Crystal & Symmetry & Case & Functional & Remark & Result \\
\hline
NaZnP & P-6m2, No. 187 & - & optB88-vdW & - & lowest zone-centre optic mode frequency (negative when imaginary) 106.0 cm⁻¹ \\
C$_8$H$_{18}$N$_2$Te$_4$ & C2/m, No. 12 & at p = 1 GPa & HSE06+D3(BJ) & - & lowest zone-centre optic mode frequency (negative when imaginary) -60.24 cm⁻¹ \\
SrPtBr6 & R-3 & - & PET-OMat-S (machine-learned potential) & - & lowest zone-centre optic mode frequency (negative when imaginary) 46.35 cm⁻¹ \\
Hf3Zr2In3 & Immm & - & GGA-PBEsol & - & lowest zone-centre optic mode frequency (negative when imaginary) 78.34 cm⁻¹ \\
W$_2$Ru$_5$Cu & Amm2, No. 38 & - & MACE-MPA-0 (machine-learned potential) & - & lowest zone-centre optic mode frequency (negative when imaginary) 77.84 cm⁻¹ \\
Mg$_2$Ge$_2$SbPAs$_2$ & P1, No. 1 & - & SevenNet-0 (machine-learned potential) & - & lowest zone-centre optic mode frequency (negative when imaginary) 26.02 cm⁻¹ \\
HfTaSi2C4 & P3m1 & - & PET-OMat-S (machine-learned potential) & - & lowest zone-centre optic mode frequency (negative when imaginary) 47.55 cm⁻¹ \\
NiFe$_2$TiO$_6$ & R3, No. 146 & - & r²SCAN & doubtful & lowest zone-centre optic mode frequency (negative when imaginary) 168.5 cm⁻¹ \\
YPtAlGe & Cmcm, No. 63 & - & SevenNet-l3i5 (machine-learned potential) & doubtful: it relaxed to a cell whose proportions differ from the given one's by over 8% & lowest zone-centre optic mode frequency (negative when imaginary) 52.91 cm⁻¹ \\
C$_3$H$_6$N$_6$O$_5$ & P2$_1$/c, No. 14 & - & r²SCAN+D3(BJ) & - & lowest zone-centre optic mode frequency (negative when imaginary) 35.43 cm⁻¹ \\
Au5NiSb & P4/mmm & - & HSE & - & lowest zone-centre optic mode frequency (negative when imaginary) 47.12 cm⁻¹ \\
Nb$_5$Pd & Cmmm, No. 65 & - & SevenNet-0 (machine-learned potential) & - & lowest zone-centre optic mode frequency (negative when imaginary) 62.13 cm⁻¹ \\
C$_{20}$H$_{20}$F$_6$O$_4$PS$_{12}$ & P-1, No. 2 & at p = 1.5 GPa & rVV10 & - & lowest zone-centre optic mode frequency (negative when imaginary) 39.39 cm⁻¹ \\
Al9Ga3N2 & P-3m1 & - & HSE & - & lowest zone-centre optic mode frequency (negative when imaginary) -155.7 cm⁻¹ \\
Na$_3$PuO$_4$ & Fmmm, No. 69 & ε$_{biax}$ = +3.6% in the (001) plane & GGA-PBEsol & - & lowest zone-centre optic mode frequency (negative when imaginary) 31.54 cm⁻¹ \\
UFe6Ge6 & P6/mmm & - & SevenNet-l3i5 (machine-learned potential) & - & lowest zone-centre optic mode frequency (negative when imaginary) 58.50 cm⁻¹ \\
Y$_4$FeZn$_3$ & P4/mmm, No. 123 & - & GGA-PBEsol & - & lowest zone-centre optic mode frequency (negative when imaginary) 52.71 cm⁻¹ \\
Ca2CdPBi & Cmc21 & - & MACE-MPA-0 (machine-learned potential) & - & lowest zone-centre optic mode frequency (negative when imaginary) 42.78 cm⁻¹ \\
Lu$_3$PBi$_2$ & P-3m1, No. 164 & - & SevenNet-0 (machine-learned potential) & - & lowest zone-centre optic mode frequency (negative when imaginary) 48.54 cm⁻¹ \\
Zr2SnSe6 & P-31m & - & PET-OMat-S+D3(BJ) (machine-learned potential) & - & lowest zone-centre optic mode frequency (negative when imaginary) 44.57 cm⁻¹ \\
UNi$_2$P$_2$O$_{10}$ & P-1, No. 2 & - & r²SCAN & - & lowest zone-centre optic mode frequency (negative when imaginary) 75.60 cm⁻¹ \\
Hg4SnSe5 & R-3m & - & MACE-MPA-0 (machine-learned potential) & - & lowest zone-centre optic mode frequency (negative when imaginary) -62.23 cm⁻¹ \\
Ca$_6$IrO & P-31m, No. 162 & - & SevenNet-l3i5 (machine-learned potential) & - & lowest zone-centre optic mode frequency (negative when imaginary) 58.83 cm⁻¹ \\
Na$_4$Li$_4$HfTiO$_8$ & P-1, No. 2 & - & MACE-MPA-0 (machine-learned potential) & - & lowest zone-centre optic mode frequency (negative when imaginary) -32.87 cm⁻¹ \\
V$_4$GaB & P4/mcc, No. 124 & - & PET-OMAD-S (machine-learned potential) & - & lowest zone-centre optic mode frequency (negative when imaginary) -118.0 cm⁻¹ \\
Nb$_5$VCoAg & Pmm2, No. 25 & - & PET-OMat-S (machine-learned potential) & - & lowest zone-centre optic mode frequency (negative when imaginary) 83.92 cm⁻¹ \\
Y5Te7 & C2/m & - & MACE-MPA-0 (machine-learned potential) & - & lowest zone-centre optic mode frequency (negative when imaginary) 19.79 cm⁻¹ \\
Sc$_2$CoAs & Amm2, No. 38 & - & MACE-MPA-0 (machine-learned potential) & - & lowest zone-centre optic mode frequency (negative when imaginary) 109.2 cm⁻¹ \\
IrPt$_2$AgAl$_4$ & Pmmm, No. 47 & - & MACE-MPA-0 (machine-learned potential) & - & lowest zone-centre optic mode frequency (negative when imaginary) 13.23 cm⁻¹ \\
NiGeF4 & C2/c & - & GGA-PBEsol & - & lowest zone-centre optic mode frequency (negative when imaginary) -118.8 cm⁻¹ \\
Sr$_2$Y$_2$O$_5$ & P4/mmm, No. 123 & - & GGA-PBEsol & - & lowest zone-centre optic mode frequency (negative when imaginary) -108.5 cm⁻¹; strong-absorption onset (α = 10 μm⁻¹) 4.214 eV; R at 589 nm 13.61 %; refractive index n (λ = 589 nm) 2.169; extinction coefficient k at 589 nm 0.000; refractive index n (λ = 193 nm) 1.945 \\
V$_4$C$_2$SnPb & P-6m2, No. 187 & - & MACE-MPA-0 (machine-learned potential) & - & lowest zone-centre optic mode frequency (negative when imaginary) 45.04 cm⁻¹ \\